Simulation summary

formula & space group & system & theory & DOS near EF (about ±0.4 eV) [states/eV per atom] \\
\hline
K3Sb2 & #15 & Rb-for-K substitution (14-fold site), 1 out of 18 & r2SCAN+SOC & 0.652 \\
TiTa3NbC5 & #8 & neutral vacant Ta site (site 3 of 3), cell size N_atoms = 30 & PBEsol & 0.269 \\
Y2ZnIn & #225 & neutral interstitial H atom, cell size N_atoms = 32 & MVS & 0.500 \\
LiScZrCoCu2Al3 & #6 & - & HISS+SOC & 0.485 \\
Ta5CdS12 & P3 & far pair & rVV10 & 0.359 \\
In8N5As3 & #156 & neutral vacant N site (site 1 of 5), cell size N_atoms = 48 & HSE06 & 0.115 \\
LaZnC & #12 & Al-for-Zn substitution, 1 out of 8 & r2SCAN & 0.625 \\
Y2AuZn5 & #11 & - & SG4 & 0.534 \\
ordered Mg2.5Zn0.5Ag2 & #123 & neutral vacant Mg site (site 3 of 3), cell size N_atoms = 40 & r2SCAN & 0.268 \\
CuAl2-type AgIn2 & - & Ga-for-Ag substitution, 1 out of 8 & LDA & 0.376 \\
TaNb2W2Mo & #38 & - & TM & 0.727 \\
AgCu2Al & #99 & neutral vacant Cu site (8-fold site), cell size N_atoms = 32 & r2SCAN+SOC & 0.272 \\